{"formula": "zinc blende AlN doped with 25% Nd on the cation sites", "case": "zero pressure, one Al36Nd12N48 SQS", "xc": "r²SCAN+rVV10", "mean Bader charge of Al [e]": 2.47, "mean Bader charge of Nd [e]": 1.81, "mean Bader charge of N [e]": -2.31}